Calculated properties

r2SCAN meta-GGA run on Hf2Ti3N5 (hafnium titanium nitride) (Immm), +0.8% biaxial strain in the (001) plane finished: longest distance from Hf to its first shell of neighbours = 2.250 Å, strain normal to the (001) plane = -0.515 %
DFT (PBEsol) run on HfZr2Nb2N5 (hafnium zirconium niobium nitride) (Cm), -1.5% uniaxial strain along [010] finished: longest distance from Hf to its first shell of neighbours = 2.292 Å, mean transverse strain = 0.413 %
DFT (PBE) run on HfNbGe2Si2 (C2), -1% uniaxial strain along [010] finished: longest distance from Hf to its first shell of neighbours = 3.347 Å, mean transverse strain = 0.117 %
DFT (PBE) run on Hf2Zr3Se10 (C2/m), +1.5% uniaxial strain along [010] finished: longest distance from Hf to its first shell of neighbours = 2.941 Å, mean transverse strain = -0.531 %
DFT (PBEsol) run on Hf5SnN6 (hafnium tin nitride) (C2/m), -1.2% biaxial strain in the (010) plane finished: longest distance from Hf to its first shell of neighbours = 2.297 Å, strain normal to the (010) plane = 0.888 %
r2SCAN meta-GGA run on HfNb2N3 (hafnium niobium nitride) (P2/m), at 5 GPa finished: longest distance from Hf to its first shell of neighbours = 2.229 Å, change in volume = -1.581 %
DFT (PBE) run on ZrSnHf2Si4O16 (Immm), -1.2% biaxial strain in the (001) plane finished: longest distance from Hf to its first shell of neighbours = 2.087 Å, strain normal to the (001) plane = 0.856 %
DFT (PBEsol) run on Hf3TiB4 (Cmmm), at 9 GPa finished: longest distance from Hf to its first shell of neighbours = 2.398 Å, change in volume = -4.444 %
DFT (PBE) run on Hf5N5O2 (C2/m), +1.6% biaxial strain in the (001) plane finished: longest distance from Hf to its first shell of neighbours = 2.360 Å, strain normal to the (001) plane = -1.066 %
r2SCAN meta-GGA run on HfZrTi2NbN5 (Imm2), +1% uniaxial strain along [010] finished: longest distance from Hf to its first shell of neighbours = 2.247 Å, mean transverse strain = -0.169 %
DFT (PBEsol) run on Hf2TiVN4 (Cmmm), +2% biaxial strain in the (001) plane finished: longest distance from Hf to its first shell of neighbours = 2.217 Å, strain normal to the (001) plane = -1.237 %
PBE+D3(BJ) run on Hf3Ta2S2Se8 (Cm), +2% biaxial strain in the (010) plane finished: longest distance from Hf to its first shell of neighbours = 2.739 Å, strain normal to the (010) plane = -0.495 %
r2SCAN meta-GGA run on HfTiIr2Si4 (hafnium titanium iridium silicide) (Pm), at 3 GPa finished: longest distance from Hf to its first shell of neighbours = 2.982 Å, change in volume = -1.679 %
DFT (PBE) run on HfTiSi4 (Amm2) finished: longest distance from Hf to its first shell of neighbours = 3.005 Å
DFT (PBE) run on Hf-Ti-Ni-Sn compound HfTiNi2Sn2 (Pmn21), +3% biaxial strain in the (100) plane finished: longest distance from Hf to its first shell of neighbours = 2.724 Å, strain normal to the (100) plane = -2.115 %
DFT (PBE) run on ZrHf2TiS8 (zirconium hafnium titanium sulfide) (C222), +2% uniaxial strain along [001] finished: longest distance from Hf to its first shell of neighbours = 2.534 Å, mean transverse strain = -0.828 %
DFT (PBE) run on HfZrO4 (hafnium zirconium oxide) (Pc), +0.5% uniaxial strain along [001] finished: longest distance from Hf to its first shell of neighbours = 2.285 Å, mean transverse strain = -0.105 %
r2SCAN meta-GGA run on Hf5NbC6 (hafnium niobium carbide) (C2/m), -1.2% biaxial strain in the (001) plane finished: longest distance from Hf to its first shell of neighbours = 2.313 Å, strain normal to the (001) plane = 0.589 %
r2SCAN meta-GGA run on Hf6CN5 (C2/m), +1.6% uniaxial strain along [100] finished: longest distance from Hf to its first shell of neighbours = 2.348 Å, mean transverse strain = -0.291 %
DFT (PBEsol) run on Hf-Ti compound HfTi8 (Amm2), +2% biaxial strain in the (001) plane finished: longest distance from Hf to its first shell of neighbours = 3.055 Å, strain normal to the (001) plane = -1.366 %
DFT (PBEsol) run on HfZr2NbO8 (Pmm2) finished: longest distance from Hf to its first shell of neighbours = 2.060 Å
DFT (PBEsol) run on HfZrNbN3 (Imm2), +2% uniaxial strain along [100] finished: longest distance from Hf to its first shell of neighbours = 2.227 Å, mean transverse strain = -0.553 %
DFT (PBE) run on Hf2TiN3 (hafnium titanium nitride) (Immm) finished: longest distance from Hf to its first shell of neighbours = 2.255 Å
DFT (PBEsol) run on Hf3ZrN2 (hafnium zirconium nitride) (Amm2), +1.2% uniaxial strain along [001] finished: longest distance from Hf to its first shell of neighbours = 2.239 Å, mean transverse strain = -0.255 %